Calculations on CBrF3 (P21/c) with r²SCAN+rVV10 yield a per-atom electron population of the occupied C(2p) states of 1.3, a VBM-referenced center of mass of the occupied C 2p partial DOS of -7.83 eV, a per-atom electron population of the occupied Br(4p) states of 5.0, a VBM-referenced center of mass of the occupied Br 4p partial DOS of -0.84 eV, a per-atom electron population of the occupied F(2p) states of 5.3 and a VBM-referenced center of mass of the occupied F 2p partial DOS of -5.22 eV. Calculations on Na3Pa2PuTe6 (#12) with r²SCAN+rVV10 yield a per-atom electron population of the occupied Pa(6d) states of 2.6, a per-atom electron population of the occupied Pa(5f) states of 1.9, a VBM-referenced center of mass of the occupied Pa 5f partial DOS of -0.79 eV, a per-atom electron population of the occupied Pu(6d) states of 2.0, a per-atom electron population of the occupied Pu(5f) states of 5.6 and a VBM-referenced center of mass of the occupied Pu 5f partial DOS of -0.71 eV. Calculations on Nb4C2SbS (#187) with r²SCAN yield a per-atom electron population of the occupied Sb(5p) states of 3.4, an occupied Sb 5p band centre relative to EF of -3.90 eV, a per-atom electron population of the occupied S(3p) states of 4.5 and an occupied S 3p band centre relative to EF of -5.83 eV. With r²SCAN+rVV10, we obtain for Ba4BiI3 (#13) a per-atom electron population of the occupied I(5p) states of 5.7 and an occupied I 5p band centre relative to EF of -5.61 eV. Calculations on Ba2Pt4CuSb3 (#115) with r²SCAN yield a per-atom electron population of the occupied Ba(5p) states of 6.0, an occupied Ba 5p band centre relative to EF of -13.32 eV, a per-atom electron population of the occupied Pt(5d) states of 9.2, an occupied Pt 5d band centre relative to EF of -3.24 eV, a per-atom electron population of the occupied Cu(3d) states of 9.8 and an occupied Cu 3d band centre relative to EF of -2.17 eV. With r²SCAN, we obtain for BaNb4O6 (#123) a per-atom electron population of the occupied Ba(5p) states of 5.9, an occupied Ba 5p band centre relative to EF of -13.57 eV, a per-atom electron population of the occupied Nb(4d) states of 3.4, an occupied Nb 4d band centre relative to EF of -3.61 eV, a per-atom electron population of the occupied O(2p) states of 4.9 and an occupied O 2p band centre relative to EF of -5.82 eV. With r²SCAN+U+rVV10, we obtain for SrAg2MnBr8 (P2/m) a per-atom electron population of the occupied Ag(4d) states of 9.7, an occupied Ag 4d band centre relative to EF of -3.10 eV, a per-atom electron population of the occupied Mn(3d) states of 5.2, an occupied Mn 3d band centre relative to EF of -3.77 eV, a per-atom electron population of the occupied Br(4p) states of 5.5 and an occupied Br 4p band centre relative to EF of -2.20 eV. Calculations on Mg3Zn2Ga2 (Immm) with r²SCAN yield a per-atom electron population of the occupied Zn(3d) states of 10, an occupied Zn 3d band centre relative to EF of -7.85 eV, a per-atom electron population of the occupied Ga(4s) states of 1.6, an occupied Ga 4s band centre relative to EF of -6.57 eV, a per-atom electron population of the occupied Ga(4p) states of 3.5 and an occupied Ga 4p band centre relative to EF of -2.91 eV. Calculations on BaDy2CuO5 (Pnma) with r²SCAN+U yield a per-atom electron population of the occupied O(2p) states of 5.1 and a VBM-referenced center of mass of the occupied O 2p partial DOS of -1.92 eV. Calculations on Hf2Cu2Ga3 (#63) with r²SCAN yield a per-atom electron population of the occupied Hf(5d) states of 3.1, an occupied Hf 5d band centre relative to EF of -2.22 eV, a per-atom electron population of the occupied Cu(3d) states of 9.7, an occupied Cu 3d band centre relative to EF of -3.50 eV, a per-atom electron population of the occupied Ga(4s) states of 1.1 and an occupied Ga 4s band centre relative to EF of -7.16 eV. Calculations on Ba2PdPt3Zn4 (#115) with r²SCAN yield a per-atom electron population of the occupied Ba(5p) states of 6.0, an occupied Ba 5p band centre relative to EF of -13.40 eV, a per-atom electron population of the occupied Pd(4d) states of 9.6, an occupied Pd 4d band centre relative to EF of -2.90 eV, a per-atom electron population of the occupied Pt(5d) states of 9.4 and an occupied Pt 5d band centre relative to EF of -2.97 eV. Calculations on Sn(SO3)2 (P21/c) with r²SCAN yield a per-atom electron population of the occupied Sn(5s) states of 0.7, a VBM-referenced center of mass of the occupied Sn 5s partial DOS of -8.77 eV, a per-atom electron population of the occupied Sn(5p) states of 1.0, a VBM-referenced center of mass of the occupied Sn 5p partial DOS of -6.43 eV, a per-atom electron population of the occupied S(3p) states of 2.1 and a VBM-referenced center of mass of the occupied S 3p partial DOS of -5.29 eV.